Relaxed structures from a DFT study of F on N's site at the coherent twin boundary through the cations on (111) in HfN (Fm-3m)

They can include metastable forms and reference structures, such as a clean host or a free molecule. Learned potentials proposed many of the starting structures, and made any amorphous part.

A guest at one site (FHf126N125), relaxed in r2SCAN with forces of up to 0.11 eV/Å left:
252
Lattice="9.6 0 0 -4.8 8.3139 0 0 0 36.7369" pbc="T T T"
Hf 1.597 0.922 1.24
Hf 4.8 0.915 1.235
Hf 8.003 0.922 1.24
Hf 0 3.697 1.222
Hf 3.193 3.699 1.235
Hf 6.407 3.699 1.235
Hf -1.598 6.465 1.222
Hf 1.598 6.465 1.222
Hf 4.8 6.47 1.24
N 0 1.854 2.529
N 3.214 1.855 2.52
N 6.386 1.855 2.52
N -1.596 4.621 2.538
N 1.596 4.621 2.538
N 4.8 4.603 2.52
N -3.194 7.387 2.529
N 0 7.386 2.538
N 3.194 7.387 2.529
Hf 3.189 0.018 3.837
Hf 6.411 0.018 3.837
Hf 1.61 2.752 3.837
Hf 7.99 2.752 3.837
Hf 3.221 5.543 3.837
Hf 6.379 5.543 3.837
Hf 0 0 3.857
Hf 4.8 2.771 3.863
Hf 0 5.543 3.871
N 0 3.728 5.143
N -1.572 6.45 5.143
N 1.572 6.45 5.143
N 1.588 0.917 5.195
N 4.8 0.916 5.17
N 8.012 0.917 5.195
N 3.194 3.699 5.17
N 6.406 3.699 5.17
N 4.8 6.481 5.195
Hf 0 1.998 6.352
Hf -3.07 7.315 6.352
Hf 3.07 7.315 6.352
Hf 3.192 1.843 6.467
Hf 6.408 1.843 6.467
Hf -1.615 4.61 6.483
Hf 1.615 4.61 6.483
Hf 4.8 4.629 6.467
Hf 0 7.408 6.483
F 0 0 7.611
N 4.8 2.771 7.73
N 0 5.543 7.73
N 3.166 0.006 7.75
N 6.434 0.006 7.75
N 1.588 2.739 7.75
N 8.012 2.739 7.75
N 3.222 5.569 7.75
N 6.378 5.569 7.75
Hf 4.8 0.929 9.126
Hf 0 3.689 9.125
Hf 3.204 3.692 9.126
Hf 6.396 3.692 9.126
Hf -1.605 6.469 9.125
Hf 1.605 6.469 9.125
Hf 1.683 0.972 9.208
Hf 7.917 0.972 9.208
Hf 4.8 6.371 9.208
N 0 0 10.43
N 3.21 0 10.536
N 6.39 0 10.536
N -1.605 2.78 10.536
N 1.605 2.78 10.536
N 4.8 2.771 10.536
N -3.195 5.534 10.536
N 0 5.543 10.513
N 3.195 5.534 10.536
Hf 0 1.829 11.764
Hf 3.208 1.852 11.792
Hf 6.392 1.852 11.792
Hf -1.601 4.619 11.783
Hf 1.601 4.619 11.783
Hf 4.8 4.609 11.792
Hf -3.216 7.399 11.764
Hf 0 7.391 11.783
Hf 3.216 7.399 11.764
N 1.604 0.926 13.081
N 4.8 0.925 13.085
N 7.996 0.926 13.081
N 0 3.69 13.071
N 3.201 3.694 13.085
N 6.399 3.694 13.085
N -1.604 6.469 13.071
N 1.604 6.469 13.071
N 4.8 6.462 13.081
Hf 0 0 14.409
Hf -1.596 2.777 14.408
Hf 1.596 2.777 14.408
Hf 4.8 2.771 14.412
Hf -3.193 5.544 14.408
Hf 0 5.543 14.415
Hf 3.193 5.544 14.408
Hf -1.597 8.307 14.408
Hf 1.597 8.307 14.408
N 0 1.844 15.708
N 3.197 1.846 15.706
N 6.403 1.846 15.706
N -1.602 4.618 15.711
N 1.602 4.618 15.711
N 4.8 4.622 15.706
N -3.203 7.392 15.708
N 0 7.392 15.711
N 3.203 7.392 15.708
Hf 1.601 0.925 17.004
Hf 4.8 0.926 17.006
Hf 7.999 0.925 17.004
Hf 0 3.695 16.998
Hf 3.202 3.694 17.006
Hf 6.398 3.694 17.006
Hf -1.6 6.466 16.998
Hf 1.6 6.466 16.998
Hf 4.8 6.465 17.004
N 0 0 18.31
N -1.598 2.772 18.313
N 1.598 2.772 18.313
N 4.8 2.771 18.318
N -3.199 5.544 18.313
N 0 5.543 18.313
N 3.199 5.544 18.313
N -1.601 8.312 18.313
N 1.601 8.312 18.313
Hf 0 1.847 19.624
Hf 3.199 1.847 19.622
Hf 6.401 1.847 19.622
Hf -1.6 4.619 19.625
Hf 1.6 4.619 19.625
Hf 4.8 4.62 19.622
Hf -3.2 7.39 19.624
Hf 0 7.39 19.625
Hf 3.2 7.39 19.624
N 1.601 0.924 20.917
N 4.8 0.925 20.916
N 7.999 0.924 20.917
N 0 3.695 20.917
N 3.201 3.694 20.916
N 6.399 3.694 20.916
N -1.6 6.466 20.917
N 1.6 6.466 20.917
N 4.8 6.465 20.917
Hf 0 0 22.217
Hf 3.201 0 22.217
Hf 6.399 0 22.217
Hf -1.6 2.772 22.217
Hf 1.6 2.772 22.217
Hf 4.8 2.771 22.218
Hf -3.199 5.542 22.217
Hf 0 5.543 22.215
Hf 3.199 5.542 22.217
N 0 1.846 23.549
N 3.198 1.846 23.55
N 6.402 1.846 23.55
N -1.6 4.619 23.55
N 1.6 4.619 23.55
N 4.8 4.621 23.55
N -3.201 7.391 23.549
N 0 7.39 23.55
N 3.201 7.391 23.549
Hf 1.601 0.924 24.844
Hf 4.8 0.925 24.843
Hf 7.999 0.924 24.844
Hf 0 3.695 24.842
Hf 3.201 3.695 24.843
Hf 6.399 3.695 24.843
Hf -1.6 6.467 24.842
Hf 1.6 6.467 24.842
Hf 4.8 6.466 24.844
N 0 0 26.095
N 3.2 0 26.097
N 6.4 0 26.097
N -1.6 2.772 26.097
N 1.6 2.772 26.097
N 4.8 2.771 26.098
N -3.2 5.542 26.097
N 0 5.543 26.098
N 3.2 5.542 26.097
Hf 0 1.848 27.486
Hf 3.2 1.848 27.486
Hf 6.4 1.848 27.486
Hf -1.6 4.619 27.486
Hf 1.6 4.619 27.486
Hf 4.8 4.619 27.486
Hf -3.199 7.39 27.486
Hf 0 7.39 27.486
Hf 3.199 7.39 27.486
N 0 0 28.871
N 3.199 0.002 28.875
N 6.401 0.002 28.875
N 1.601 2.77 28.875
N 4.8 2.771 28.878
N 7.999 2.77 28.875
N 0 5.543 28.879
N 3.202 5.543 28.875
N 6.398 5.543 28.875
Hf 1.598 0.922 30.143
Hf 4.8 0.924 30.139
Hf 8.002 0.922 30.143
Hf 0 3.691 30.135
Hf 3.2 3.695 30.139
Hf 6.4 3.695 30.139
Hf -1.603 6.468 30.135
Hf 1.603 6.468 30.135
Hf 4.8 6.469 30.143
N 3.203 1.849 31.424
N 6.397 1.849 31.424
N 0 1.854 31.429
N -1.597 4.62 31.428
N 1.597 4.62 31.428
N 4.8 4.615 31.424
N -3.195 7.387 31.429
N 0 7.387 31.428
N 3.195 7.387 31.429
Hf 0 0 32.747
Hf 3.198 0.006 32.755
Hf 6.402 0.006 32.755
Hf 1.604 2.766 32.755
Hf 4.8 2.771 32.754
Hf 7.996 2.766 32.755
Hf 0 5.543 32.757
Hf 3.206 5.541 32.755
Hf 6.394 5.541 32.755
N 1.594 0.921 34.065
N 4.8 0.919 34.061
N 8.006 0.921 34.065
N 0 3.697 34.055
N 3.196 3.697 34.061
N 6.404 3.697 34.061
N -1.599 6.466 34.055
N 1.599 6.466 34.055
N 4.8 6.473 34.065
Hf 3.202 1.849 35.353
Hf 6.398 1.849 35.353
Hf 0 1.856 35.357
Hf -1.597 4.62 35.365
Hf 1.597 4.62 35.365
Hf 4.8 4.617 35.353
Hf -3.193 7.386 35.357
Hf 0 7.387 35.365
Hf 3.193 7.386 35.357
N 0 0 36.657
N 3.197 0.008 36.666
N 6.403 0.008 36.666
N 1.606 2.765 36.666
N 4.8 2.771 36.672
N 7.994 2.765 36.666
N 0 5.543 36.663
N 3.208 5.541 36.666
N 6.392 5.541 36.666

A guest at one site (FHf126N125), relaxed in r2SCAN:
252
Lattice="9.6 0 0 -4.8 8.3139 0 0 0 36.7369" pbc="T T T"
Hf 1.6 0.924 1.241
Hf 4.782 0.951 1.221
Hf 8.018 0.951 1.221
Hf -0.015 3.665 1.221
Hf 3.215 3.665 1.221
Hf -1.633 6.468 1.221
Hf 1.6 6.466 1.248
Hf 4.833 6.468 1.221
Hf 6.4 3.695 1.264
N 6.4 1.829 2.516
N -1.584 4.628 2.516
N 1.6 4.647 2.515
N 4.784 4.628 2.516
N 0.024 7.376 2.515
N 3.176 7.376 2.515
N 0.017 1.838 2.58
N 3.183 1.838 2.58
N -3.2 7.41 2.58
Hf 1.6 2.93 3.743
Hf -1.462 8.234 3.743
Hf 4.662 8.234 3.743
Hf 4.811 2.777 3.839
Hf 7.989 2.777 3.839
Hf 6.4 5.53 3.839
Hf 6.4 0.028 3.876
Hf -0.024 5.529 3.876
Hf 3.224 5.529 3.876
F 1.6 0.924 5.231
N 4.73 0.932 5.184
N 8.07 0.932 5.184
N 0.028 3.631 5.184
N 3.172 3.631 5.184
N 6.4 3.695 5.19
N -1.642 6.523 5.184
N 1.6 6.466 5.166
N 4.842 6.523 5.184
Hf 6.4 1.824 6.43
Hf -1.579 4.631 6.43
Hf 4.779 4.631 6.43
Hf 1.6 4.627 6.472
Hf 0.007 7.386 6.472
Hf 3.193 7.386 6.472
Hf -0.127 1.921 6.602
Hf 3.327 1.921 6.602
Hf -3.2 7.243 6.602
N 0.006 0.004 7.71
N 3.194 0.004 7.71
N 6.4 0.004 7.746
N 1.6 2.764 7.71
N -0.003 5.541 7.746
N 3.203 5.541 7.746
N 4.829 2.788 7.755
N 7.971 2.788 7.755
N 6.4 5.509 7.755
Hf 1.6 0.924 9.117
Hf 4.808 0.915 9.143
Hf 7.992 0.915 9.143
Hf 0.003 3.706 9.143
Hf 3.197 3.706 9.143
Hf 6.4 3.695 9.121
Hf -1.588 6.464 9.143
Hf 1.6 6.466 9.119
Hf 4.789 6.464 9.143
N 0.004 0.002 10.516
N 3.196 0.002 10.516
N -1.597 2.77 10.525
N 1.6 2.767 10.516
N 4.797 2.77 10.525
N -3.2 5.546 10.525
N 0.005 5.546 10.522
N 3.195 5.546 10.522
N 1.6 8.308 10.522
Hf -0.001 1.848 11.787
Hf 3.201 1.848 11.787
Hf 6.4 1.851 11.786
Hf -1.603 4.617 11.786
Hf 1.6 4.622 11.793
Hf 4.803 4.617 11.786
Hf -3.2 7.389 11.787
Hf 0.002 7.389 11.793
Hf 3.198 7.389 11.793
N 1.6 0.924 13.07
N 4.8 0.923 13.074
N 8 0.923 13.074
N 0 3.695 13.074
N 3.2 3.695 13.074
N 6.4 3.695 13.078
N -1.6 6.466 13.074
N 1.6 6.466 13.081
N 4.8 6.466 13.074
Hf 0.002 0.001 14.403
Hf 3.198 0.001 14.403
Hf 6.4 0.001 14.402
Hf -1.598 2.77 14.399
Hf 1.6 2.769 14.403
Hf 4.798 2.77 14.399
Hf -3.2 5.545 14.399
Hf -0.001 5.542 14.402
Hf 3.201 5.542 14.402
N -0.002 1.849 15.709
N 3.202 1.849 15.709
N 6.4 1.85 15.708
N -1.602 4.618 15.708
N 1.6 4.619 15.707
N 4.802 4.618 15.708
N -3.2 7.388 15.709
N 0 7.39 15.707
N 3.2 7.39 15.707
Hf 1.6 0.924 17.003
Hf 4.8 0.923 17.004
Hf 8 0.923 17.004
Hf 0.001 3.696 17.004
Hf 3.199 3.696 17.004
Hf 6.4 3.695 17.006
Hf -1.599 6.467 17.004
Hf 1.6 6.466 17.004
Hf 4.799 6.467 17.004
N 0.001 0 18.31
N 3.199 0 18.31
N 6.4 0 18.312
N -1.6 2.771 18.31
N 1.6 2.771 18.31
N 4.8 2.771 18.31
N -3.2 5.542 18.31
N 0 5.543 18.312
N 3.2 5.543 18.312
Hf -0.001 1.848 19.617
Hf 3.201 1.848 19.617
Hf 6.4 1.848 19.618
Hf -1.601 4.618 19.618
Hf 1.6 4.618 19.619
Hf 4.801 4.618 19.618
Hf -3.2 7.389 19.617
Hf -0.001 7.391 19.619
Hf 3.201 7.391 19.619
N 1.6 0.924 20.912
N 4.801 0.923 20.914
N 7.999 0.923 20.914
N 0 3.696 20.914
N 3.2 3.696 20.914
N 6.4 3.695 20.915
N -1.599 6.466 20.914
N 1.6 6.466 20.913
N 4.799 6.466 20.914
Hf 0.001 0 22.22
Hf 3.199 0 22.22
Hf 6.4 0 22.22
Hf -1.598 2.77 22.218
Hf 1.6 2.77 22.22
Hf 4.798 2.77 22.218
Hf -3.2 5.544 22.218
Hf 0 5.543 22.22
Hf 3.2 5.543 22.22
N -0.002 1.848 23.547
N 3.202 1.848 23.547
N 6.4 1.85 23.546
N -1.602 4.618 23.546
N 1.6 4.619 23.547
N 4.802 4.618 23.546
N -3.2 7.388 23.547
N 0 7.39 23.547
N 3.2 7.39 23.547
Hf 1.6 0.924 24.83
Hf 4.8 0.923 24.835
Hf 8 0.923 24.835
Hf 0 3.696 24.835
Hf 3.2 3.696 24.835
Hf 6.4 3.695 24.838
Hf -1.6 6.466 24.835
Hf 1.6 6.466 24.837
Hf 4.8 6.466 24.835
N 0.002 0.001 26.098
N 3.198 0.001 26.098
N 6.4 0 26.098
N -1.599 2.771 26.097
N 1.6 2.769 26.098
N 4.799 2.771 26.097
N -3.2 5.544 26.097
N 0 5.542 26.098
N 3.2 5.542 26.098
Hf -0.001 1.848 27.487
Hf 3.201 1.848 27.487
Hf 6.4 1.847 27.486
Hf -1.6 4.619 27.486
Hf 1.6 4.619 27.486
Hf 4.8 4.619 27.486
Hf -3.2 7.389 27.487
Hf 0 7.39 27.486
Hf 3.2 7.39 27.486
N 6.4 0 28.876
N 1.6 2.776 28.88
N 4.804 2.773 28.873
N 7.997 2.773 28.873
N 0 5.543 28.876
N 3.2 5.543 28.876
N 6.4 5.539 28.873
N -1.596 8.311 28.88
N 4.796 8.311 28.88
Hf 1.6 0.924 30.109
Hf 4.804 0.93 30.131
Hf 7.996 0.93 30.131
Hf -0.008 3.695 30.131
Hf 3.208 3.695 30.131
Hf 6.4 3.695 30.144
Hf -1.604 6.46 30.131
Hf 1.6 6.466 30.128
Hf 4.804 6.46 30.131
N 0.013 1.84 31.427
N 3.187 1.84 31.427
N 6.4 1.834 31.419
N -1.588 4.626 31.419
N 1.6 4.619 31.419
N 4.788 4.626 31.419
N -3.2 7.405 31.427
N 0 7.39 31.419
N 3.2 7.39 31.419
Hf 4.814 2.779 32.747
Hf 7.986 2.779 32.747
Hf 6.4 5.526 32.747
Hf 6.4 0.002 32.762
Hf 1.6 2.785 32.762
Hf -0.002 5.541 32.762
Hf 3.202 5.541 32.762
Hf -1.588 8.307 32.762
Hf 4.788 8.307 32.762
N 1.6 0.924 34.034
N 1.6 6.466 34.049
N 4.791 0.933 34.056
N 8.009 0.933 34.056
N -0.004 3.683 34.056
N 3.204 3.683 34.056
N 6.4 3.695 34.079
N -1.612 6.469 34.056
N 4.812 6.469 34.056
Hf 6.4 1.832 35.347
Hf -1.586 4.627 35.347
Hf 1.6 4.624 35.338
Hf 4.786 4.627 35.347
Hf 0.005 7.387 35.338
Hf 3.195 7.387 35.338
Hf 0.011 1.841 35.362
Hf 3.189 1.841 35.362
Hf -3.2 7.403 35.362
N 4.822 2.784 36.641
N 7.978 2.784 36.641
N 6.4 5.517 36.641
N 1.6 2.788 36.657
N 0.004 5.545 36.675
N 3.196 5.545 36.675
N -1.585 8.305 36.657
N 1.6 8.309 36.675
N 4.785 8.305 36.657

A guest at one site (FHf126N125), relaxed in r2SCAN:
252
Lattice="9.6 0 0 -4.8 8.3139 0 0 0 36.7369" pbc="T T T"
Hf 1.468 0.848 1.127
Hf 4.932 0.848 1.127
Hf 3.2 3.847 1.127
Hf -0.003 3.697 1.235
Hf 6.403 3.697 1.235
Hf -1.6 6.463 1.235
Hf 8 0.947 1.268
Hf 1.58 6.455 1.268
Hf 4.82 6.455 1.268
F 3.2 1.848 2.478
N 0.058 1.851 2.541
N 6.342 1.851 2.541
N 1.626 4.567 2.541
N 4.774 4.567 2.541
N -3.168 7.439 2.541
N -0.032 7.439 2.541
N 3.2 7.39 2.533
N -1.6 4.619 2.568
Hf 8 2.74 3.832
Hf 0.027 5.558 3.832
Hf 6.373 5.558 3.832
Hf 0.002 0.001 3.857
Hf 6.398 0.001 3.857
Hf 3.2 5.54 3.857
Hf 1.479 2.841 3.968
Hf 4.921 2.841 3.968
Hf -1.6 8.174 3.968
N 1.597 0.922 5.172
N 4.803 0.922 5.172
N 8 0.934 5.202
N -0.025 3.709 5.197
N 3.2 3.699 5.172
N 6.425 3.709 5.197
N -1.6 6.438 5.197
N 1.591 6.461 5.202
N 4.809 6.461 5.202
Hf 3.2 1.848 6.447
Hf 0.012 1.83 6.492
Hf 6.388 1.83 6.492
Hf -1.6 4.619 6.469
Hf 1.621 4.617 6.492
Hf 4.779 4.617 6.492
Hf -3.209 7.409 6.492
Hf 0.009 7.409 6.492
Hf 3.2 7.39 6.454
N -1.6 2.772 7.743
N -3.199 5.542 7.743
N -0.001 5.542 7.743
N 3.2 0 7.752
N 1.6 2.771 7.752
N 4.8 2.771 7.752
N 3.2 5.557 7.76
N 1.613 8.307 7.76
N 4.787 8.307 7.76
Hf 1.603 0.925 9.138
Hf 4.797 0.925 9.138
Hf 8 0.925 9.139
Hf -0.003 3.697 9.142
Hf 3.2 3.692 9.138
Hf 6.403 3.697 9.142
Hf -1.6 6.462 9.142
Hf 1.599 6.466 9.139
Hf 4.801 6.466 9.139
N -0.001 0 10.531
N 6.401 0 10.531
N -1.6 2.77 10.526
N 1.599 2.772 10.526
N 4.801 2.772 10.526
N -3.201 5.543 10.526
N 0.001 5.543 10.526
N 3.2 5.543 10.531
N -1.6 8.313 10.526
Hf 0.001 1.848 11.777
Hf 3.2 1.848 11.784
Hf 6.399 1.848 11.777
Hf -1.6 4.619 11.778
Hf 1.6 4.618 11.777
Hf 4.8 4.618 11.777
Hf -3.199 7.391 11.777
Hf -0.001 7.391 11.777
Hf 3.2 7.39 11.777
N 1.599 0.923 13.075
N 4.801 0.923 13.075
N 8 0.924 13.074
N 0.002 3.694 13.072
N 3.2 3.696 13.075
N 6.398 3.694 13.072
N -1.6 6.468 13.072
N 1.6 6.466 13.074
N 4.8 6.466 13.074
Hf 0.001 0 14.406
Hf 6.399 0 14.406
Hf -1.6 2.774 14.405
Hf 1.599 2.772 14.407
Hf 4.801 2.772 14.407
Hf -3.198 5.541 14.405
Hf -0.002 5.541 14.405
Hf 3.2 5.542 14.406
Hf -1.6 8.313 14.407
N -0.001 1.846 15.707
N 3.2 1.848 15.703
N 6.401 1.846 15.707
N -1.6 4.619 15.709
N 1.601 4.621 15.707
N 4.799 4.621 15.707
N -3.202 7.39 15.707
N 0.002 7.39 15.707
N 3.2 7.39 15.705
Hf 1.603 0.925 16.997
Hf 4.797 0.925 16.997
Hf 8 0.924 16.998
Hf 0.001 3.694 16.997
Hf 3.2 3.692 16.997
Hf 6.399 3.694 16.997
Hf -1.6 6.467 16.997
Hf 1.6 6.466 16.998
Hf 4.8 6.466 16.998
N 0 0 18.308
N 6.4 0 18.308
N -1.6 2.772 18.307
N 1.599 2.772 18.31
N 4.801 2.772 18.31
N -3.199 5.542 18.307
N -0.001 5.542 18.307
N 3.2 5.543 18.308
N -1.6 8.313 18.31
Hf -0.001 1.846 19.619
Hf 3.2 1.848 19.619
Hf 6.401 1.846 19.619
Hf -1.6 4.619 19.619
Hf 1.6 4.62 19.619
Hf 4.8 4.62 19.619
Hf -3.202 7.39 19.619
Hf 0.002 7.39 19.619
Hf 3.2 7.39 19.621
N 1.602 0.925 20.911
N 4.798 0.925 20.911
N 8 0.924 20.912
N 0.001 3.695 20.91
N 3.2 3.693 20.911
N 6.399 3.695 20.91
N -1.6 6.467 20.91
N 1.6 6.466 20.912
N 4.8 6.466 20.912
Hf 0.001 0.001 22.21
Hf 6.399 0.001 22.21
Hf -1.6 2.773 22.212
Hf 1.598 2.772 22.213
Hf 4.802 2.772 22.213
Hf -3.199 5.542 22.212
Hf -0.001 5.542 22.212
Hf 3.2 5.541 22.21
Hf -1.6 8.312 22.213
N 0 1.845 23.544
N 3.2 1.848 23.543
N 6.4 1.845 23.544
N -1.6 4.619 23.544
N 1.602 4.62 23.544
N 4.798 4.62 23.544
N -3.202 7.391 23.544
N 0.002 7.391 23.544
N 3.2 7.39 23.544
Hf 1.6 0.924 24.839
Hf 4.8 0.924 24.839
Hf 8 0.925 24.838
Hf 0 3.695 24.834
Hf 3.2 3.695 24.839
Hf 6.4 3.695 24.834
Hf -1.6 6.466 24.834
Hf 1.599 6.466 24.838
Hf 4.801 6.466 24.838
N 0 0 26.091
N 6.4 0 26.091
N -1.6 2.773 26.092
N 1.598 2.772 26.091
N 4.802 2.772 26.091
N -3.199 5.542 26.092
N -0.001 5.542 26.092
N 3.2 5.543 26.091
N -1.6 8.312 26.091
Hf 0 1.847 27.48
Hf 3.2 1.848 27.48
Hf 6.4 1.847 27.48
Hf -1.6 4.619 27.478
Hf 1.6 4.619 27.48
Hf 4.8 4.619 27.48
Hf -3.2 7.39 27.48
Hf 0 7.39 27.48
Hf 3.2 7.39 27.48
N 0 0 28.868
N 3.2 0.004 28.871
N 6.4 0 28.868
N 1.603 2.77 28.871
N 4.797 2.77 28.871
N 8 2.768 28.87
N 0.003 5.544 28.87
N 3.2 5.543 28.868
N 6.397 5.544 28.87
Hf 1.596 0.921 30.135
Hf 4.804 0.921 30.135
Hf 8 0.916 30.14
Hf 0.001 3.695 30.12
Hf 3.2 3.7 30.135
Hf 6.399 3.695 30.12
Hf -1.6 6.467 30.12
Hf 1.607 6.47 30.14
Hf 4.793 6.47 30.14
N 3.2 1.848 31.411
N 0.004 1.859 31.421
N 6.396 1.859 31.421
N -1.6 4.619 31.425
N 1.592 4.61 31.421
N 4.808 4.61 31.421
N -3.188 7.387 31.421
N -0.012 7.387 31.421
N 3.2 7.39 31.413
Hf 3.2 5.556 32.737
Hf 1.611 8.307 32.737
Hf 4.789 8.307 32.737
Hf 3.2 0.011 32.756
Hf 1.61 2.766 32.756
Hf 4.79 2.766 32.756
Hf 8 2.755 32.753
Hf 0.014 5.551 32.753
Hf 6.386 5.551 32.753
N 1.594 0.92 34.049
N 4.806 0.92 34.049
N -0.02 3.706 34.034
N 3.2 3.702 34.049
N 6.42 3.706 34.034
N -1.6 6.444 34.034
N 8 0.925 34.064
N 1.599 6.466 34.064
N 4.801 6.466 34.064
Hf 0.013 1.869 35.341
Hf 6.387 1.869 35.341
Hf 1.588 4.597 35.341
Hf 4.812 4.597 35.341
Hf -3.175 7.391 35.341
Hf -0.025 7.391 35.341
Hf 3.2 1.848 35.369
Hf -1.6 4.619 35.382
Hf 3.2 7.39 35.361
N 3.2 5.576 36.648
N 1.629 8.297 36.648
N 4.771 8.297 36.648
N 3.2 0.017 36.696
N 1.615 2.763 36.696
N 4.785 2.763 36.696
N 8 2.758 36.655
N 0.011 5.549 36.655
N 6.389 5.549 36.655
